Simulation summary

HMe-amd adsorbed on Si-terminated CoSi2(111), HMe-amd: N,N'-dimethylacetamidine by rev-vdW-DF2 → nearest surface Si distance from adsorbate N 1.91 Å, d_max(C-N) within the adsorbate 1.47 Å, C-C bond length of the adsorbed species 1.50 Å
HN(CH3)2 adsorbed on the Si-terminated (112) surface of tetragonal MoSi2 by rev-vdW-DF2 → nearest surface Si distance from adsorbate N 2.01 Å, adsorbate C–N bond length 1.49 Å
SiClN(CH3)2/C54-TiSi2(111) (Si-terminated) by rev-vdW-DF2 → nearest surface Si distance from adsorbate N 2.06 Å, nearest surface Ti distance from adsorbate Si 2.42 Å, shortest bond between an Si atom of the adsorbate and an Si atom of the surface 2.50 Å, d_max(C-N) within the adsorbate 1.49 Å, adsorbate N–Si bond length 1.86 Å, adsorbate Si–Cl bond length 2.10 Å
NH2* on NiSi(010) (Ni/Si termination, cell with b < a < c) by rev-vdW-DF2 → nearest surface Si distance from adsorbate N 1.94 Å, adsorbate N–H bond length 1.03 Å
SiMe3(NMe2) adsorbed on bare Si(100), with buckled dimers (p(2×2)), coverage 0.85 per nm², intact by r2SCAN+rVV10 → minimum N-Si distance between adsorbate N and surface Si 1.98 Å, largest change in silicon-nitrogen bond length on adsorption 0.128 Å, largest change in carbon-nitrogen bond length on adsorption 0.050 Å, largest change in silicon-carbon bond length on adsorption -0.019 Å
adsorbed SiI2N(C(CH3)(NCH(CH3)2))(CH(CH3)2) on the silicon-terminated (111) surface of NiSi2 by rev-vdW-DF2 → nearest surface Si distance from adsorbate N 2.03 Å, shortest bond between an Si atom of the adsorbate and an Si atom of the surface 2.33 Å, longest C-C bond length in the adsorbate 1.54 Å, d_max(C-N) within the adsorbate 1.52 Å, adsorbate N–Si bond length 1.79 Å, d_max(Si-I) within the adsorbate 2.53 Å
SiMe3(NMe2) adsorbed on bare β-Si3N4(0001), coverage 0.67 per nm², intact by r2SCAN+rVV10 (remark: the surface is metastable, as it has a lower form; at best metastable, as a reacted form is lower in r2SCAN+rVV10) → minimum N-Si distance between adsorbate N and surface Si 1.91 Å, largest change in silicon-nitrogen bond length on adsorption 0.166 Å, largest change in carbon-nitrogen bond length on adsorption 0.061 Å, largest change in carbon-hydrogen bond length on adsorption -0.016 Å
N2H4 on the silanol-free α-quartz SiO2(0001) surface terminated by Si–O–Si bridges, coverage 0.70 per nm², intact by r2SCAN+rVV10 → minimum N-Si distance between adsorbate N and surface Si 2.09 Å, largest Δr(N–N) upon adsorption 0.023 Å, largest change in nitrogen-hydrogen bond length on adsorption 0.008 Å
SiHN(CH3)2 adsorbed on Ru/Si-terminated CsCl-type RuSi(110) by rev-vdW-DF2 → nearest surface Si distance from adsorbate N 2.00 Å, nearest surface Ru distance from adsorbate Si 2.39 Å, shortest bond between an Si atom of the adsorbate and an Si atom of the surface 2.60 Å, adsorbate C–N bond length 1.48 Å, adsorbate N–Si bond length 1.88 Å, adsorbate Si–H bond length 1.51 Å
CH3NH adsorbed on the (10-12) facet of TaSi2 with Si as the terminating layer by rev-vdW-DF2 → nearest surface Si distance from adsorbate N 1.82 Å, nearest surface Ta distance from adsorbate N 2.30 Å, adsorbate C–H bond length 1.10 Å, adsorbate C–N bond length 1.48 Å, adsorbate N–H bond length 1.03 Å
SiCl3N(C(CH3)(NCH3))(CH3) adsorbed on Si-terminated IrSi(011) (axes b < a < c) by rev-vdW-DF2 (remark: a lower, chelated state may have been missed) → nearest surface Si distance from adsorbate N 1.93 Å, d_max(C-N) within the adsorbate 1.49 Å, C-C bond length of the adsorbed species 1.50 Å, adsorbate N–Si bond length 1.76 Å, d_max(Si-Cl) within the adsorbate 2.05 Å
CH3N adsorbed on the (110) facet of Mo5Si3 with Si as the terminating layer by rev-vdW-DF2 → nearest surface Si distance from adsorbate N 1.82 Å, nearest surface Mo distance from adsorbate N 2.13 Å, adsorbate C–H bond length 1.10 Å, adsorbate C–N bond length 1.47 Å
SiHN(CH3)2* on Co/Si-terminated CoSi(100) by rev-vdW-DF2 → nearest surface Si distance from adsorbate N 1.95 Å, nearest surface Co distance from adsorbate Si 2.18 Å, shortest bond between an Si atom of the adsorbate and an Si atom of the surface 2.48 Å, adsorbate C–N bond length 1.48 Å, adsorbate N–Si bond length 1.92 Å, adsorbate Si–H bond length 1.50 Å